1. Li3AcSb2 (space group P-3m1): DFT (PBEsol) computed electronic band gap 0.2 eV